Calculated properties

[SevenNet-0 (machine-learned potential)] Ni5Co (space group Cmmm) (remark: without LO-TO splitting): maximum zone-center phonon frequency (no LO-TO splitting) = 302 1/cm